Calculated properties

r2SCAN meta-GGA gives AsIrZr (space group No. 189) an electronic density of states near the Fermi level (within about 0.2 eV) of 0.627 states/eV per atom.

HSE06 hybrid DFT gives the (110) surface of FeNi3P2 (space group C2/c) (13.5 Å film) an electronic density of states near the Fermi level (within about 0.2 eV) of 0.178 states/eV per atom.

DFT (PBEsol) predicts that TaPt (space group P4/mmm) has an electronic density of states near the Fermi level (within about 0.2 eV) of 0.541 states/eV per atom, a ⟨vF⟩ of 6.565 10⁵ m/s, a polycrystalline shear modulus in the Voigt-Reuss-Hill approximation of 130.0 GPa, a polycrystalline Young's modulus (Hill) of 336.4 GPa, a c11 of 502.3 GPa and a c12 of 108.7 GPa.

DFT-LDA predicts that the (100) facet of AlPd₂Sr (space group No. 59) (8.6 Å thick film) has an electronic density of states near the Fermi level (within about 0.2 eV) of 0.438 states/eV per atom.

DFT (PBEsol) predicts that CHf₆N₂ (space group No. 162) has an electronic density of states near the Fermi level (within about 0.2 eV) of 0.867 states/eV per atom.

HSEsol predicts that GeNiZr₄ (space group No. 97) has an electronic density of states near the Fermi level (within about 0.2 eV) of 0.839 states/eV per atom.

DFT (PBEsol) gives ZrCo2As2 (space group P4/nmm) an electronic density of states near the Fermi level (within about 0.2 eV) of 0.440 states/eV per atom, a degree of spin polarisation around EF of 11.16 % and a highest spin moment of any atom of 0.624 Bohr magnetons.

HSE06 hybrid DFT gives the (100) facet of AuBa₂ (space group No. 140) (3.9 Å thick film) an electronic density of states near the Fermi level (within about 0.2 eV) of 0.701 states/eV per atom.